DFT results

* rhodium monosilicide (space group Pnma, No. 62): RPBE + defect scattering theory (remark: not checked against measurements; this defect holds the excess only above a site fraction of about 5e-07 at 400 °C; only the initial slope, as a whole at.% may add far less) residual resistivity per at.% excess Rh in the dilute limit, with Rh_Si antisite defects 282 micro-ohm cm